Q: What does r²SCAN with the coupling to phonons give for HfZr7 (Immm)?
A: The r2SCAN Sommerfeld coefficient is 40.16 mJ/(mol K²).

Q: What does phonons at Γ and the response to a field (r²SCAN) give for MgBeGe2As4 (I-4) (temperature: 900, bands: hse06, carriers: electrons, doping: 19)?
A: The static dielectric constant used in AMSET is 12.7 and the effective polar-optical-phonon (POP) energy is 36 meV.

Q: What does r2SCAN give for UCoNi (Imma) (no spin)?
A: The formation energy is -0.08 eV/atom.

Task: estimate the r²SCAN+rVV10 result for CuMg2InSe4 (I-42m) (temperature: 300).
Answer: κ_L along the highest-κ direction at 300 K (r2SCAN, BTE) 6.98 W m⁻¹ K⁻¹, average lattice thermal conductivity κ_L at 300 K without isotope scattering (Boltzmann transport equation, r2SCAN) 6.69 W m⁻¹ K⁻¹, relative weight of four-phonon processes in the scattering of heat-conducting phonons at 300 K (r2SCAN Boltzmann transport) 21.3 %, phonon MFP at 50% of cumulative κ_L at 300 K from the Boltzmann transport equation with r2SCAN 89.9 nm, lattice contribution to the thermal conductivity along a at 300 K (Boltzmann transport, r2SCAN functional) 6.98 W m⁻¹ K⁻¹ and r2SCAN lattice thermal conductivity κ_L in the b direction at 300 K from the phonon Boltzmann equation 6.98 W m⁻¹ K⁻¹

Task: estimate the r2SCAN result for MnFe4 (Fmmm).
Answer: formation energy 0.09 eV/atom

Task: estimate the r2SCAN result for BaCr2O4 (Pmmn).
Answer: direction-averaged CLTE at 300 K (full QHA with r2SCAN) 6.6 ×10⁻⁶ K⁻¹ and proportion of the positive part of the thermal expansion coefficient α at 300 K cancelled by phonons with Grüneisen parameter γ < 0, from the r2SCAN functional 0.00 %

Task: estimate the r2SCAN result for the (210) surface of LiRu2Si (Fm-3m).
Answer: work function Φ 3.69 eV

Q: What does HSE06+D3 give for Zn3WN4 (Pmn21)?
A: The magnetic moment is 0.00 Bohr magnetons per atom.

Q: What does r²SCAN+rVV10 give for Ga2SbSe4 (P4/nnc)?
A: The κ_L along the highest-κ direction at 300 K (r2SCAN, BTE) is 3.86 W m⁻¹ K⁻¹.

Q: What does r²SCAN, from the Fermi surface give for orthorhombic iridium monosilicide?
A: The mean plasma frequency is 3.83 eV.

Task: estimate the HSE06 result for Rb4HfO4 (P21/c).
Answer: calculated minimum direct band gap 4.13 eV and calculated E_g^SOC 4.11 eV

Q: What does r2SCAN give for Zr4BN3 (Pm-3m)?
A: The r2SCAN superconducting gap anisotropy on the Fermi surface is 62 %, the clean-limit coherence length is 111 nm, the intrinsic London penetration depth calculated with r²SCAN is 47 nm, the twice the first moment of the Eliashberg function α²F(ω) in r2SCAN is 1065 meV² and the logarithmic average phonon frequency ω_log in r2SCAN is 31.1 meV.